zinc cadmium tantalum nitride ZnCdTaN3 (No. 8), superlattice with 1/1 periodicity by LDA → hole mass (harmonic mean over directions) 1.255 m_e
Ca4SrBaSeTe5 (No. 12), superlattice with 2/2 periodicity by GGA-PBEsol → hole mass (harmonic mean over directions) 0.334 m_e
CaSeO4 (No. 88) by SG4 → hole mass (harmonic mean over directions) 6.402 m_e
Y2Sr2O4IBr (No. 99), superlattice with 1/1 periodicity by r²SCAN → hole mass (harmonic mean over directions) 2.607 m_e
gallium phosphide GaP (No. 136) by mBJ → hole mass (harmonic mean over directions) 0.399 m_e; vs experiment: GaP (sphalerite, F-43m): hole mass 0.67 m_e
Bi2Sn4RbCs3Sb2 (No. 6), superlattice with 2/2 periodicity by r²SCAN (remark: doubtful: the gap is so narrow that the bands may be inverted) → hole mass (harmonic mean over directions) 0.227 m_e
SnSeS (No. 24), superlattice with 1/1 periodicity by WC (remark: doubtful) → hole mass (harmonic mean over directions) 0.591 m_e
Cu2Cs2SSe (No. 38) by HSE (remark: doubtful) → hole mass (harmonic mean over directions) 0.702 m_e
barium strontium magnesium sulfide Ba2SrMgS4 (No. 10) by BEEF-vdW → hole mass (harmonic mean over directions) 0.585 m_e
lanthanum gold oxide LaAuO2 (No. 194) by GGA-PBEsol (remark: doubtful) → hole mass (harmonic mean over directions) 1.382 m_e
magnesium zinc sulfide MgZnS2 (No. 156), superlattice with 1/1 periodicity by LDA → hole mass (harmonic mean over directions) 0.473 m_e
tetragonal BaTiO3 (P4mm) by GGA-PBEsol (remark: doubtful) → hole mass (harmonic mean over directions) 1.182 m_e
silver gallium sulfide AgGaS2 (No. 156) by GGA-PBEsol → hole mass (harmonic mean over directions) 0.530 m_e
Cu2C2N2SeS (No. 156), superlattice with 2/2 periodicity by r²SCAN → hole mass (harmonic mean over directions) 0.698 m_e
KCsCAs2 (No. 8), superlattice with 1/1 periodicity by AM05 (remark: doubtful) → hole mass (harmonic mean over directions) 1.182 m_e
CaMgSn2O6 (Amm2), 1 + 1 superlattice by HSE → hole mass (harmonic mean over directions) 2.261 m_e
Tl2PbCaSe2Br2 (No. 160), superlattice with 1/1 periodicity by LDA → hole mass (harmonic mean over directions) 0.360 m_e
potassium indium arsenide KInAs (No. 12) by MS0 → hole mass (harmonic mean over directions) 0.776 m_e
CuAu-ordered InCuS2 (No. 115) by r²SCAN → hole mass (harmonic mean over directions) 0.224 m_e, shear modulus (Hill average) 27.16 GPa, Young's modulus (Hill average) 72.63 GPa, elastic constant C11 124.0 GPa, elastic constant C12 38.38 GPa, elastic constant C13 62.40 GPa; vs experiment: InCuS2 (roquesite, I-42d): hole mass 1.3 m_e (Hall effect)
rubidium potassium barium phosphide RbKBa2P2 (No. 115), superlattice with 1/1 periodicity by GGA-PBEsol → hole mass (harmonic mean over directions) 1.138 m_e, shear modulus (Hill average) 11.07 GPa, Young's modulus (Hill average) 29.02 GPa, Poisson's ratio (Hill average) 0.310, longitudinal speed of sound in a polycrystal 3.410 km/s, transverse speed of sound in a polycrystal 1.788 km/s
Hg2ZnCdS4 (Pm), 2 + 2 superlattice by GGA-PBEsol (remark: doubtful: the gap is so narrow that the bands may be inverted) → hole mass (harmonic mean over directions) 0.125 m_e
gallium vanadium oxide GaVO4 (No. 82) by r²SCAN (remark: doubtful) → hole mass (harmonic mean over directions) 5.198 m_e
magnesium phosphide MgP2 (No. 98) by SG4 → hole mass (harmonic mean over directions) 0.296 m_e, shear modulus (Hill average) 18.77 GPa, Young's modulus (Hill average) 49.93 GPa, elastic constant C11 54.25 GPa, elastic constant C12 44.85 GPa, elastic constant C13 37.73 GPa
InAlGa2PAs3 (No. 25), superlattice with 2/2 periodicity by GGA-PBEsol → hole mass (harmonic mean over directions) 0.133 m_e
lithium copper aluminum sulfide LiCuAl2S4 (No. 82) by GGA-PBEsol → hole mass (harmonic mean over directions) 1.075 m_e
Sr2SiGeO6 (No. 123), superlattice with 1/1 periodicity by r²SCAN → hole mass (harmonic mean over directions) 0.941 m_e, median energy of the optical transitions 11.33 eV
Cs2PdBiSb (C2/m), 2 + 2 superlattice by r²SCAN (remark: doubtful) → hole mass (harmonic mean over directions) 1.213 m_e
Ca2Sn4Se3S3 (P2/c), 2 + 2 superlattice by HLE17 → hole mass (harmonic mean over directions) 0.271 m_e
BiPbSnSbO4Cl2 (No. 38), superlattice with 1/1 periodicity by r²SCAN (remark: doubtful) → hole mass (harmonic mean over directions) 2.628 m_e
B2AsP (No. 115), superlattice with 3/3 periodicity by r²SCAN → hole mass (harmonic mean over directions) 0.252 m_e, median energy of the optical transitions 6.217 eV
strontium lithium copper oxide SrLiCuO2 (No. 74), superlattice with 1/1 periodicity by vdW-DF-C09 → hole mass (harmonic mean over directions) 0.820 m_e
bismuth tantalum vanadium oxide Bi2TaVO8 (No. 119), superlattice with 1/1 periodicity by GGA-PBEsol → hole mass (harmonic mean over directions) 0.768 m_e